crystal & system & theory & remark & result \\
\hline
gaseous InCl3(AsH3) & - & PBE0-D3(BJ) & - & molecular dipole 5.43 D; HOMO eigenvalue -8.81 eV; theoretical HOMO-LUMO energy gap 6.71 eV; E_ZPVE 71.7 kJ/mol; standard entropy S° at 298 K 428 J/(mol K); harmonic frequency of the strongest IR band 374 1/cm \\
oxygen vacancy with 2 incorporated hydrogen atoms near the interface of amorphous HfO2 on amorphous In2O3 & 2.0 Å into the amorphous HfO2 from interface 1 & r²SCAN & one site in one model; a lower structure may be missing; the passivant doesn't stay bonded at the defect; not checked against measurements & E_bind (>0 if bound) with respect to 2 separate H_i at 5.4 Å inside a-HfO2, EF at the a-In2O3 valence-band maximum 0.91 eV; binding energy relative to 2 separated H interstitials 5.4 Å deep in amorphous HfO2 (positive for binding), with the Fermi level at the a-In2O3 CBM 0.91 eV \\
gas-phase silylation Nb((CH3)3CN)(N(CH3)2)3 + Si2H6 → Nb((CH3)3CN)(N(CH3)2)2(SiH3) + SiH3N(CH3)2 & - & r²SCAN-D4//ωB97X-D3(BJ) & not checked against measurements & activation enthalpy ΔH‡ at 298 K for the singlet pathway from isolated reactants 48.7 kJ/mol \\
pristine W(110) & HfCl4 adsorbed on a full inhibitor layer of butylamine (bound by BuNH2 → C4H10N* + ½ H2; 6.1 per nm²), less one molecule per cell,, 1.48 nm² cell, gas at 10 Pa & transition-state theory on rev-vdW-DF2//r²SCAN+rVV10 & not checked against measurements; with estimated vibrations & common logarithm of the fraction of sites occupied by the intact molecule at equilibrium at 250 °C, disregarding reactions -9.9 \\